SevenNet-l3i5 (machine-learned potential) run on Pb₂SbAs₃O₁₂ [P312] (remark: doubtful: the cell and its end members may not have kept one structure) finished: ΔE_mix vs. P3̄1m PbAs₂O₆ and P3̄1m PbSb₂O₆ = 15.99 meV per atom
SevenNet-l3i5 (machine-learned potential) run on PbSbAsO₆ [P3̄1c] (remark: doubtful: the cell and its end members may not have kept one structure) finished: ΔE_mix vs. P3̄1m PbAs₂O₆ and P3̄1m PbSb₂O₆ = 11.73 meV per atom
DFT-r2SCAN run on Pb₂Sb₃AsO₁₂ [P312] (remark: doubtful: it includes the strain energy of another functional's geometry) finished: ΔE_mix vs. P3̄1m PbAs₂O₆ and P3̄1m PbSb₂O₆ = 16.89 meV per atom